DFT results

Task: estimate the PBEsol on HSE06 geometries result for interstitial vanadium (V, which isn't a vacancy) in diamond cubic Si (Fd-3m) (charge 0, spin 5/2, about Td symmetry, nucleus: V with 10 Si at 2.49 to 2.73 Å, part of the defect and with the most spin) (remark: transition-metal guests' couplings missed their lab check; the ground state is unsure; the orbital term is left out, and may be large).
Answer: isotropic ⁵¹V hyperfine coupling a -35.7 MHz and axial ⁵¹V hyperfine coupling b (A∥ = a + 2b) 0.00 MHz